First-principles data

formula; space group; method; density of states at the Fermi energy [per eV per atom]
La8Co2S; C2/m, monoclinic; r²SCAN; 0.86
Y6BiAs2Te3; C2/m, monoclinic; r²SCAN+rVV10; 0.33
Sc8As3Se4S; R-3m; r²SCAN; 0.44
ZnFe(PO4)2; P21/m; r²SCAN+U; 0.25
MnNi6Al; P4/mmm, tetragonal; r²SCAN; 0.49
SrMgRhZn; R3m, rhombohedral; r²SCAN; 0.42
Tb5NiPb3; P6_3/mcm, hexagonal; r²SCAN; 0.78
ZnGa14Sn; P4/mmm, tetragonal; r²SCAN; 0.36
Ba4Rh3O10; P2_1/c, monoclinic; r²SCAN; 0.26
ZrTi6Sb6; P6/mmm, hexagonal; r²SCAN; 0.40
CeFe9Si4; I4/mcm, tetragonal; r²SCAN; 0.76
YPd4Si; Cmmm; r²SCAN; 0.44
Tl2MnI2Br4; C2/m, monoclinic; r²SCAN+U+rVV10; 0.026
CuFe3Cr8S16; P-4m2, tetragonal; r²SCAN; 0.29
Pd3Cu4Au2; C2/m, monoclinic; r²SCAN; 0.26
Nd2Re3Si5; P4/mnc, tetragonal; r²SCAN; 0.36
Nb6OsPt; Pm-3, cubic; r²SCAN; 0.57
Zr2Be2Zn; Cmmm, orthorhombic; r²SCAN; 0.49
Ti2NbRh5; Pbam, orthorhombic; r²SCAN; 0.40
Mn4Co3Ru; Pmmm, orthorhombic; r²SCAN; 0.76
CoRhAs; F-43m; r²SCAN; 0.40
CaCo; R-3m; r²SCAN+rVV10; 0.50
Ti7S12; P-1, triclinic; r²SCAN; 0.44
BaPt4Si4; I4/m, tetragonal; r²SCAN; 0.22
La2SeS; P4/mmm; r²SCAN+rVV10; 0.60
ScZrCu; C2/m, monoclinic; r²SCAN; 0.78
Cu5IrCl12; C2/m, monoclinic; r²SCAN+U+rVV10; 0.27
Sr3Ni6Sb4As2; Immm; r²SCAN; 0.51
TiNiSi-type MnCoSi; -; r²SCAN; 0.22
NaYbSe2; P6_3/mmc, hexagonal; r²SCAN+rVV10; 0.67
Th2FeB10; Pbam, orthorhombic; r²SCAN; 0.22
ordered Ba0.8125Ca0.1875; Amm2, orthorhombic; r²SCAN; 0.50